Computed values

Task: estimate the r²SCAN result for a GaInSeTe<sub>2</sub> monolayer of the α-In<sub>2</sub>Se<sub>3</sub> structure type, stacked Te-Ga-Se-In-Te upward from the bottom (relative to the polar form with its fourfold metal at the bottom, polarity-reversed form, own relaxed lattice) (remark: not checked against measurements; the gap closes away from the polar form, so it's sensitive to the k-mesh).
Answer: energy relative to the polar form 550.36 meV per 5-atom cell

Task: estimate the HSE06 result for the C interstitial near the Al<sub>2</sub>O<sub>3</sub>/4H-SiC(0001) interface (3.6 Å into the 4H-SiC from interface 2, the C face, (000-1), of 4H-SiC against Al2O3, bonded to 1 C + 3 Si at charge +2, bonded to 1 C + 3 Si at charge -2, Fermi level at the VBM of 4H-SiC, against graphite) (remark: one site in one model; not converged with the cell's size; not checked against measurements).
Answer: formation energy (charge 0) 3.67 eV

Q: What does PBEsol on HSE06 geometries give for a pair made of Lu incorporated on the Hf sublattice and W incorporated on the Hf sublattice in monoclinic hafnium(IV) oxide (No. 14) (charge -1, spin 1, about C1 symmetry, nucleus: Hf with 7 O at 2.04 to 2.24 Å, 3.4 Å from the atom with the most spin)?
A: The net spin on the atom (in its Voronoi cell) is 0.008 electrons.

Q: What does r2SCAN+rVV10 give for the etch step (*O)3Si(CF3) + HF(g) + H2O(g) → (*O)3SiF + CHF3(g) + H2O(g) (HF replacing CF3, with H2O as the proton's relay) on α-cristobalite SiO<sub>2</sub>(101) surface with 4.9 single silanols/nm² (cell area 1.63 nm²)?
A: The zero-point correction to the reaction energy (from the separated reactants to the separated products) is 0.13 eV.

Q: What does HSE06 ΔSCF on r2SCAN geometries give for substitutional Pt in cubic diamond (carbon) (charge +2, atom: C with 3 C at 1.50 to 1.51 Å and 1 Pt at 1.85 Å, 1.9 Å from the defect) (remark: such values missed their lab check; one k-point can split like atoms by about 0.3 eV)?
A: The core-level C 1s binding-energy shift (relative to the perfect crystal) is 1.89 eV.

Q: What does r2SCAN+rVV10 give for B1-phase GaN with Mg occupying 4.17% and Sn occupying 4.17% of cation sites (0 GPa, Ga<sub>44</sub>Mg<sub>2</sub>Sn<sub>2</sub>N<sub>48</sub> quasirandom supercell, single configuration) (remark: this method missed its lab check)?
A: The energy relative to the wurtzite phase is 808.0 meV per formula unit.

Q: What does HSE06-D3(BJ) on r2SCAN+rVV10 geometries give for the HfSSe-on-GaSe bilayer, AbbA CaB stacked, with the HfSSe layer ordered S-Hf-Se upward (stacking written from the bottom layer up, anion sites capitalized, lattice mismatch fully accommodated by strain) (remark: not checked against measurements)?
A: The electrostatic potential step (vacuum above minus below) is -29.0 mV.

Task: estimate the harmonic transition-state theory on RPBE//rev-vdW-DF2 result for the reaction Cu(dmap)* → Cu(CH3N(CH3)CH2C(CH3)O)* + H* on Al/Cu-terminated θ-CuAl2(101) (dmap: 1-dimethylamino-2-propoxide) (remark: the barrier may be too low, as DFT didn't follow the whole path).
Answer: log10 of the forward rate constant in s⁻¹ (200 °C) -2.9, log10 of the forward rate constant in s⁻¹ (300 °C) 0.0, log10 of the forward rate constant in s⁻¹ (400 °C) 2.1 and log10 of the backward rate constant in s⁻¹ (300 °C, per site at unit coverages) 8.0

Task: estimate the r2SCAN+rVV10 result for B1-phase Al<sub>0.75</sub>Sc<sub>0.25</sub>N with Mg occupying 8.33% and Zr occupying 8.33% of cation sites (0 GPa, Al<sub>28</sub>Sc<sub>12</sub>Zr<sub>4</sub>Mg<sub>4</sub>N<sub>48</sub> quasirandom supercell, single configuration).
Answer: effective coordination number of Al 5.8, mean bond length of Al 2.073 Å, effective coordination number of Sc 5.9, mean bond length of Sc 2.173 Å, effective coordination number of Mg 5.9 and mean bond length of Mg 2.184 Å

Q: What does DD-PBE0 on HSE06 geometries give for a pair made of Li incorporated on the Al sublattice and Zn incorporated on the Al sublattice in aluminium nitride (AlN) (charge -1, spin 1, about Cs symmetry, nucleus: N with 3 Al at 1.83 to 1.85 Å and 1 Li at 1.93 Å, 3.41 Å from the atom with the most spin, mean of 2 alike)?
A: The isotropic ¹⁴N hyperfine coupling a is 2.06 MHz, the axial ¹⁴N hyperfine coupling b (A∥ = a + 2b) is 1.12 MHz, the quadrupole coupling eQVzz/h of ¹⁴N is -0.53 MHz and the net spin on the atom (in its Voronoi cell) is 0.053 electrons.

Task: estimate the ωB97M-V//r2SCAN+rVV10 result for EtOH adsorbed on GaAs(110), with one OH on each top Ga and one H on each top As (0.74 intact molecules per nm²) (remark: not checked against measurements; the surface is metastable, as it has a lower form).
Answer: adsorption energy (negative if bound) -0.78 eV

Task: estimate the PBEsol + harmonic transition-state theory on rescaled r2SCAN geometries and vibrations result for He migration by the interstitial mechanism in Ti2N (P42/mnm) (in the fastest direction, along [001]) (remark: not checked against measurements; in at least one functional the barrier is too small to resolve; rough, as the barrier is comparable to kT).
Answer: log10 of the diffusivity in m²/s (100 °C) -7.5, log10 of the diffusivity in m²/s (400 °C) -7.3, log10 of the diffusivity in m²/s (800 °C) -7.3, activation energy of diffusion (Arrhenius slope at 400 °C) 0.03 eV and log10 of the diffusion prefactor D0 in m²/s (400 °C) -7.2

Task: estimate the r2SCAN molecular dynamics result for the recoil ejection of GeF from the surface of clean Ge(100)-p(2×2) buckled-dimer surface after addition of 12.5 F atoms per nm² (5.754 eV outward normal kick, whole GeF moiety, anchored by 2 Ge-Ge and 2 Ge-F back-bonds, Ge 1.73 Å below the highest atom, 1.28 nm² cell, 0 K, 1 trajectory).
Answer: magnetic moment within the GeF's atomic spheres (at 147.75 fs) 0.16 μB and magnetic moment within the GeF's atomic spheres (at 177.17 fs) 0.20 μB

Task: estimate the r²SCAN result for germanium(II) telluride (GeTe) (No. 160) (polar rhombohedral structure, uniaxial tension along [10-11], other stresses relaxed).
Answer: true tensile stress (at 13.8% tensile strain) 1.69 GPa, true tensile stress (at 15% tensile strain) 1.66 GPa and true tensile stress (at 17.5% tensile strain) 1.37 GPa

Task: estimate the PBE0-D3(BJ)/SMD//B3LYP-D4 with no outer waters result for the aqueous conversion of [Bi(CH3N5)2(OH)2(H2O)]⁺ (roughly square pyramidal, singlet, ligand bound by 2 ring N, protonated at ring N ×2) to [Bi(CH3N5)2(OH)2]⁺ (seesaw, singlet, ligand bound by 2 ring N, protonated at ring N ×2) (balanced by liquid water; ligand, in any protonation state: 5-aminotetrazolate) (remark: not checked against measurements).
Answer: standard Gibbs energy change at 25 °C -6.3 kJ/mol

Q: What does r²SCAN give for an O atom (bonded to 2 In and 1 Zn; 3.17 Å from the defect) at an O vacancy (charge +2; the missing O was bonded to 2 In, 1 Ga and 1 Zn; nearest metals In at 2.1 Å, Ga at 2.4 Å, In at 2.7 Å, Zn at 2.7 Å and In at 3.5 Å) in amorphous mixed oxide of indium, gallium and zinc in the atomic proportions 2:1:1 (remark: such values missed their lab check; a learned potential made the glass)?
A: The quadrupole coupling C_Q of ¹⁷O is 5.76 MHz and the field-gradient asymmetry η is 0.44.

Task: estimate the collision-limit rate theory on ωB97M-V//ωB97X-D3(BJ) result for the gas-phase abstraction Al(CH<sub>3</sub>CH(CH<sub>3</sub>)O)(CH<sub>3</sub>)<sub>2</sub> + Br → Al(CH<sub>3</sub>C(CH<sub>3</sub>)O)(CH<sub>3</sub>)<sub>2</sub> + HBr (remark: no saddle was found, and the real rate may be far lower; the pair may be trapped as a complex).
Answer: log10 of an upper bound on the rate constant in cm³ molecule⁻¹ s⁻¹ (100 °C, high-pressure limit) -11.8, log10 of an upper bound on the rate constant in cm³ molecule⁻¹ s⁻¹ (200 °C, high-pressure limit) -10.9, log10 of an upper bound on the rate constant in cm³ molecule⁻¹ s⁻¹ (300 °C, high-pressure limit) -10.3 and log10 of an upper bound on the rate constant in cm³ molecule⁻¹ s⁻¹ (400 °C, high-pressure limit) -10.0

Task: estimate the DD-RSH-CAM result for Cu incorporated on the Al sublattice in ordered AlSb<sub>0.125</sub>As<sub>0.875</sub> (No. 216) (ordered-alloy host, Wyckoff position 16e, coordinated by 3 As and 1 Sb (mean bond length 2.49 Å)) (remark: this charge state isn't settled).
Answer: distance from the Cu atom to its nearest neighbour, As (charge -2) 2.41 Å and displacement of the Cu atom from the lattice site (charge -2) 0.13 Å

Task: estimate the CCSD(T) with measured sublimation enthalpies and rev-vdW-DF2's formation energy of the solid result for the reaction TaH3Cp2(g) + Si2Cl6(g) + 19/6 H2(g) → TaSi2(s) + 10/3 CH3CCH(g) + 6 HCl(g).
Answer: reaction enthalpy at 298 K 7.49 eV

Task: estimate the r²SCAN result for an In atom (bonded to 4 O; to 5 O without the defect; 3.39 Å from the defect) at an O vacancy (charge +2; the missing O was bonded to 2 In and 1 Zn; nearest metals Zn at 2.1 Å, In at 2.5 Å, In at 2.5 Å, Zn at 2.6 Å and In at 3.4 Å) in In-Zn-O in the amorphous phase (In:Zn at. ratio 5:1) (remark: such values missed their lab check, which had only other elements; a learned potential made the glass; the sign means little, as η is near 1).
Answer: quadrupole coupling C_Q of ¹¹⁵In 153 MHz and field-gradient asymmetry η 0.95

Task: estimate the G0W0@r2SCAN + r2SCAN relaxation energies result for interstitial W in ZrSiO4 (I41/amd) (remark: a lower state may be missing; spin-orbit coupling matters here, and is left out; less sure for a partly filled d or f shell; an unsure finite-size correction; a charge may not be stable; the host's gap may be too narrow; not converged with the cell's size; not checked against measurements).
Answer: transition level above valence band (+5/+4) 2.73 eV

Q: What does DD-r2SCAN give for As incorporated on the O sublattice in monoclinic zirconium(IV) oxide (No. 14) (3-coordinate O site, mean O–Zr bond length 2.09 Å, spin-only moments 0 μB (charge +1) and 1 μB (charge 0), charge +1 in a higher-lying local minimum) (remark: it has rearranged away from the named sites; one charge is never the lowest (negative U))?
A: The transition level above valence band (+1/0) is 3.99 eV and the transition level below conduction band (+1/0) is 2.02 eV.

Q: What does r2SCAN ΔSCF on r2SCAN+rVV10 geometries give for a Ga atom (in C2H6Ga; bonded to 2 C, and to Si of the surface) of reacted GaMe3 (split into C2H6Ga (on Si) and CH3 (on Si)) on Si(111)-2×2 with adatoms plus rest atoms, clean (coverage = 0.65/nm2) (remark: its lab check passed, but had no case like this; the real surface's full reconstruction is left out; its calibration, in a metal, may not carry over; other products may be lower)?
A: The core-level Ga 2p3/2 binding energy (from the vacuum level of the adsorbate-free surface, calibrated to one measured line) is 1122.04 eV.

Task: estimate the DLPNO-CCSD(T)/CBS//B3LYP-D4 plus ωB97M-V/SMD solvation result for the reaction Si(OH)<sub>3</sub>(SiH<sub>2</sub>CH<sub>3</sub>) + HF → SiH<sub>3</sub>(CH<sub>3</sub>) + SiF(OH)<sub>3</sub> in aqueous solution (1 M undissociated species in pure water, implicit solvent only) (remark: checked against only a few measurements; the continuum hydrates HF too weakly).
Answer: Gibbs energy of reaction at 25 °C -164.8 kJ/mol